According to HSE, chlorine substituting for oxygen (site 2 of 5) in LuScHfO5 [Cmc2_1] (1 in every 20 substituted) has a calculated maximum bandgap in the neighbourhood of the Fermi energy of 2.890 eV, a calculated electronic gap between occupied and empty levels of 1.576 eV, a M_tot per cell of 1 μ_B and a largest atomic spin magnetic moment of 0.058 μ_B.